compound, symmetry, case, method, ionization potential [eV]
HfS2, "R-3m, no. 166", "ultrathin sheet, 1 layer", optB88-vdW, 6.7